DFT results

We ran HSE06 hybrid DFT on GeAs2Se4 [R-3m] and found that its theoretical direct band gap is 0.85 eV and its theoretical band-gap energy (incl. SOC) is 0.77 eV. When CaAg2Te2 [Pnma] is calculated with HSE06 hybrid DFT, the theoretical direct band gap is 1.44 eV and the theoretical band-gap energy (incl. SOC) is 1.27 eV. We ran HSE06 hybrid DFT on rubidium hexafluorohafnate [P-3m1] and found that its theoretical direct band gap is 9.55 eV. We ran HSE06 hybrid DFT on Sr2SnS4 [Ama2] and found that its theoretical direct band gap is 3.60 eV and its theoretical band-gap energy (incl. SOC) is 3.56 eV.